First-principles data

the interface of Ge0.25Si0.75 with Ge0.6875Si0.3125, coherently strained to (110)-oriented Si0.25Ge0.75 was studied in HSE06 + SOC, where its conduction band offset (Ge0.6875Si0.3125 relative to Ge0.25Si0.75) equals 0.293 eV, its valence band offset (Ge0.25Si0.75 relative to Ge0.6875Si0.3125) equals -0.253 eV, its calculated E_g(Ge0.25Si0.75) equals 0.917 eV and its calculated E_g(Ge0.6875Si0.3125) equals 0.956 eV. the interface of Al0.1875Ga0.8125As0.1875P0.8125 with GaP0.8125As0.1875, coherently strained to (110)-oriented AlP was studied in HSE06 + SOC, where its conduction band offset (GaP0.8125As0.1875 relative to Al0.1875Ga0.8125As0.1875P0.8125) equals 0.0996 eV, its valence band offset (Al0.1875Ga0.8125As0.1875P0.8125 relative to GaP0.8125As0.1875) equals -0.105 eV, its calculated E_g(Al0.1875Ga0.8125As0.1875P0.8125) equals 2.10 eV and its calculated E_g(GaP0.8125As0.1875) equals 2.09 eV. Within a dielectric-dependent hybrid + SOC, the interface of NaSbO3 with PbTi0.75Sn0.25O3, coherently strained to (001)-oriented SrTiO3 (remark: this method failed a lab check: barrier for electrons) is found to have a conduction band offset (PbTi0.75Sn0.25O3 relative to NaSbO3) of 1.11 eV. the interface of AlSb with Zn0.5Hg0.5Te, coherently strained to (110)-oriented AlSb was studied in HSE06 + SOC (remark: this method failed a lab check: barrier for electrons), where its conduction band offset (Zn0.5Hg0.5Te relative to AlSb) equals -0.749 eV. Within HSE06 + SOC, the interface of AlAs with Al0.75In0.25As, coherently strained to (001)-oriented GaAs is found to have a conduction band offset (Al0.75In0.25As relative to AlAs) of 0.0703 eV, a valence band offset (AlAs relative to Al0.75In0.25As) of -0.251 eV, a calculated E_g(AlAs) of 1.97 eV and a calculated E_g(Al0.75In0.25As) of 1.79 eV. Within HSE06 + SOC, the interface of Ga0.6875Al0.3125N with AlN, coherently strained to (0001)-oriented AlN is found to have a conduction band offset (AlN relative to Ga0.6875Al0.3125N) of 1.06 eV, a calculated E_g(Ga0.6875Al0.3125N) of 3.97 eV and a calculated E_g(AlN) of 5.64 eV. the interface of AlP0.625As0.375 with Ga0.3125Al0.6875As, coherently strained to (110)-oriented GaAs0.875P0.125 was studied in HSE06 + SOC, where its conduction band offset (Ga0.3125Al0.6875As relative to AlP0.625As0.375) equals 0.329 eV, its valence band offset (AlP0.625As0.375 relative to Ga0.3125Al0.6875As) equals -0.449 eV, its calculated E_g(AlP0.625As0.375) equals 2.01 eV and its calculated E_g(Ga0.3125Al0.6875As) equals 1.89 eV. GaAs0.6875P0.1875Sb0.125/Si0.125Ge0.875 on Ge(110) was studied in HSE06 + SOC (remark: this method failed a lab check: barrier for electrons), where its conduction band offset (Si0.125Ge0.875 relative to GaAs0.6875P0.1875Sb0.125) equals -0.106 eV. Within HSE06 + SOC, the interface of Mg0.3125Hg0.6875Te with MgTe, coherently strained to (110)-oriented CdTe is found to have a conduction band offset (MgTe relative to Mg0.3125Hg0.6875Te) of 1.56 eV, a valence band offset (Mg0.3125Hg0.6875Te relative to MgTe) of 0.813 eV, a calculated E_g(Mg0.3125Hg0.6875Te) of 0.521 eV and a calculated E_g(MgTe) of 2.89 eV. the interface of β-Ga0.75Al1.25O3 with β-Al0.25In0.25Ga1.5O3, coherently strained to (010)-oriented β-Ga2O3 was studied in a dielectric-dependent hybrid + SOC, where its conduction band offset (β-Al0.25In0.25Ga1.5O3 relative to β-Ga0.75Al1.25O3) equals -1.30 eV, its calculated E_g(β-Ga0.75Al1.25O3) equals 6.37 eV and its calculated E_g(β-Al0.25In0.25Ga1.5O3) equals 5.02 eV. Within HSE06 + SOC, the interface of Ge with Ge0.53125Si0.46875, coherently strained to (001)-oriented Si0.5Ge0.5 is found to have a conduction band offset (Ge0.53125Si0.46875 relative to Ge) of -0.204 eV, a valence band offset (Ge relative to Ge0.53125Si0.46875) of 0.488 eV, a calculated E_g(Ge) of 0.681 eV and a calculated E_g(Ge0.53125Si0.46875) of 0.965 eV. Within a dielectric-dependent hybrid + SOC, the interface of Ag0.5Na0.5NbO3 with KNbO3, coherently strained to (001)-oriented SrTiO3 (remark: this method failed a lab check: barrier for electrons) is found to have a conduction band offset (KNbO3 relative to Ag0.5Na0.5NbO3) of -0.229 eV. the interface of AlP0.4375As0.5625 with GaP0.4375As0.5625, coherently strained to (001)-oriented GaP0.4375As0.5625 was studied in HSE06 + SOC, where its conduction band offset (GaP0.4375As0.5625 relative to AlP0.4375As0.5625) equals 0.486 eV, its valence band offset (AlP0.4375As0.5625 relative to GaP0.4375As0.5625) equals -0.575 eV, its calculated E_g(AlP0.4375As0.5625) equals 2.01 eV and its calculated E_g(GaP0.4375As0.5625) equals 1.92 eV. Within HSE06 + SOC, the interface of AlAs with Zn0.6875Cd0.1875Mg0.125S0.75Te0.25, coherently strained to (110)-oriented GaAs (remark: this method failed a lab check: barrier for electrons) is found to have a conduction band offset (Zn0.6875Cd0.1875Mg0.125S0.75Te0.25 relative to AlAs) of -0.294 eV. Within HSE06 + SOC, the interface of Cd0.5625Zn0.4375Se with Zn0.125Cd0.25Mg0.625S0.125Se0.875, coherently strained to (001)-oriented InP is found to have a conduction band offset (Zn0.125Cd0.25Mg0.625S0.125Se0.875 relative to Cd0.5625Zn0.4375Se) of 0.579 eV, a valence band offset (Cd0.5625Zn0.4375Se relative to Zn0.125Cd0.25Mg0.625S0.125Se0.875) of 0.504 eV, a calculated E_g(Cd0.5625Zn0.4375Se) of 1.68 eV and a calculated E_g(Zn0.125Cd0.25Mg0.625S0.125Se0.875) of 2.77 eV. Within a dielectric-dependent hybrid + SOC, the interface of Y0.5La0.5ScO3 with KTaO3, coherently strained to (001)-oriented KTaO3 (remark: this method failed a lab check: barrier for electrons) is found to have a conduction band offset (KTaO3 relative to Y0.5La0.5ScO3) of -2.59 eV. the interface of SrHfO3 with KNb0.25Ta0.75O3, coherently strained to (001)-oriented KNb0.25Ta0.75O3 was studied in a dielectric-dependent hybrid + SOC (remark: this method failed a lab check: barrier for electrons), where its conduction band offset (KNb0.25Ta0.75O3 relative to SrHfO3) equals -2.62 eV. Within HSE06 + SOC, the interface of In0.0625Al0.5Ga0.4375As0.875P0.125 with Ga0.875Al0.125As, coherently strained to (001)-oriented AlAs0.75P0.25 is found to have a conduction band offset (Ga0.875Al0.125As relative to In0.0625Al0.5Ga0.4375As0.875P0.125) of -0.166 eV, a valence band offset (In0.0625Al0.5Ga0.4375As0.875P0.125 relative to Ga0.875Al0.125As) of -0.258 eV, a calculated E_g(In0.0625Al0.5Ga0.4375As0.875P0.125) of 1.90 eV and a calculated E_g(Ga0.875Al0.125As) of 1.47 eV. Within HSE06 + SOC, In0.3125Al0.6875As0.6875P0.3125/GaAs on GaAs(001) is found to have a conduction band offset (GaAs relative to In0.3125Al0.6875As0.6875P0.3125) of -0.184 eV, a valence band offset (In0.3125Al0.6875As0.6875P0.3125 relative to GaAs) of -0.411 eV, a calculated E_g(In0.3125Al0.6875As0.6875P0.3125) of 1.90 eV and a calculated E_g(GaAs) of 1.30 eV. Within HSE06 + SOC, Al0.5625Ga0.4375P/GaP on GaP(001) is found to have a conduction band offset (GaP relative to Al0.5625Ga0.4375P) of 0.337 eV, a valence band offset (Al0.5625Ga0.4375P relative to GaP) of -0.330 eV, a calculated E_g(Al0.5625Ga0.4375P) of 2.21 eV and a calculated E_g(GaP) of 2.22 eV. GaAs/GaAs0.9375Sb0.0625 on AlAs0.875P0.125(001) was studied in HSE06 + SOC, where its conduction band offset (GaAs0.9375Sb0.0625 relative to GaAs) equals -0.0558 eV, its valence band offset (GaAs relative to GaAs0.9375Sb0.0625) equals -0.116 eV, its calculated E_g(GaAs) equals 1.31 eV and its calculated E_g(GaAs0.9375Sb0.0625) equals 1.14 eV. Within a dielectric-dependent hybrid + SOC, the interface of β-Ga1.5Al0.5O3 with β-AlGaO3, coherently strained to (−201)-oriented β-Al1.25Ga0.75O3 is found to have a conduction band offset (β-AlGaO3 relative to β-Ga1.5Al0.5O3) of 0.525 eV, a calculated E_g(β-Ga1.5Al0.5O3) of 5.70 eV and a calculated E_g(β-AlGaO3) of 6.39 eV. Within HSE06 + SOC, the interface of In0.3125Al0.375Ga0.3125As with InAs, coherently strained to (110)-oriented InP is found to have a conduction band offset (InAs relative to In0.3125Al0.375Ga0.3125As) of -0.415 eV, a valence band offset (In0.3125Al0.375Ga0.3125As relative to InAs) of -0.322 eV, a calculated E_g(In0.3125Al0.375Ga0.3125As) of 1.11 eV and a calculated E_g(InAs) of 0.375 eV. the interface of Ga0.5Al0.5P with Al0.0625Ga0.9375As0.8125P0.1875, coherently strained to (001)-oriented GaP was studied in HSE06 + SOC, where its conduction band offset (Al0.0625Ga0.9375As0.8125P0.1875 relative to Ga0.5Al0.5P) equals 0.270 eV, its valence band offset (Ga0.5Al0.5P relative to Al0.0625Ga0.9375As0.8125P0.1875) equals -0.871 eV, its calculated E_g(Ga0.5Al0.5P) equals 2.21 eV and its calculated E_g(Al0.0625Ga0.9375As0.8125P0.1875) equals 1.61 eV. the interface of AlN with Ga0.0625Al0.9375N, coherently strained to (10−10)-oriented AlN was studied in HSE06 + SOC, where its conduction band offset (Ga0.0625Al0.9375N relative to AlN) equals -0.127 eV, its calculated E_g(AlN) equals 5.64 eV and its calculated E_g(Ga0.0625Al0.9375N) equals 5.46 eV. the interface of Cd0.875Zn0.125Te with MgTe0.875S0.125, coherently strained to (001)-oriented Zn0.25Cd0.75Te was studied in HSE06 + SOC, where its conduction band offset (MgTe0.875S0.125 relative to Cd0.875Zn0.125Te) equals 0.749 eV, its valence band offset (Cd0.875Zn0.125Te relative to MgTe0.875S0.125) equals 0.715 eV, its calculated E_g(Cd0.875Zn0.125Te) equals 1.30 eV and its calculated E_g(MgTe0.875S0.125) equals 2.77 eV. Si0.5625Ge0.34375Sn0.09375/Ge on Si0.0625Ge0.9375(110) was studied in HSE06 + SOC, where its conduction band offset (Ge relative to Si0.5625Ge0.34375Sn0.09375) equals 0.159 eV, its valence band offset (Si0.5625Ge0.34375Sn0.09375 relative to Ge) equals -0.328 eV, its calculated E_g(Si0.5625Ge0.34375Sn0.09375) equals 0.867 eV and its calculated E_g(Ge) equals 0.698 eV. the interface of BaTiO3 with PbTiO3, coherently strained to (001)-oriented SrTiO3 was studied in a dielectric-dependent hybrid + SOC (remark: this method failed a lab check: barrier for electrons), where its conduction band offset (PbTiO3 relative to BaTiO3) equals 0.0928 eV. the interface of AlSb0.9375P0.0625 with GaSb0.75As0.25, coherently strained to (001)-oriented GaSb was studied in HSE06 + SOC, where its conduction band offset (GaSb0.75As0.25 relative to AlSb0.9375P0.0625) equals -0.708 eV, its valence band offset (AlSb0.9375P0.0625 relative to GaSb0.75As0.25) equals -0.457 eV, its calculated E_g(AlSb0.9375P0.0625) equals 1.49 eV and its calculated E_g(GaSb0.75As0.25) equals 0.325 eV. Within HSE06 + SOC, the interface of ZnS0.25Se0.4375Te0.3125 with MgS, coherently strained to (001)-oriented ZnSe is found to have a conduction band offset (MgS relative to ZnS0.25Se0.4375Te0.3125) of 0.502 eV, a valence band offset (ZnS0.25Se0.4375Te0.3125 relative to MgS) of 2.17 eV, a calculated E_g(ZnS0.25Se0.4375Te0.3125) of 1.87 eV and a calculated E_g(MgS) of 4.54 eV. the interface of Al0.25In0.75As with InAs, coherently strained to (001)-oriented AlP0.25Sb0.75 was studied in HSE06 + SOC, where its conduction band offset (InAs relative to Al0.25In0.75As) equals -0.334 eV, its valence band offset (Al0.25In0.75As relative to InAs) equals -0.190 eV, its calculated E_g(Al0.25In0.75As) equals 0.839 eV and its calculated E_g(InAs) equals 0.315 eV. Within HSE06 + SOC, the interface of In0.1875Al0.1875Ga0.625As with Mg0.6875Cd0.3125S, coherently strained to (110)-oriented AlAs (remark: this method failed a lab check: barrier for electrons) is found to have a conduction band offset (Mg0.6875Cd0.3125S relative to In0.1875Al0.1875Ga0.625As) of 0.0787 eV.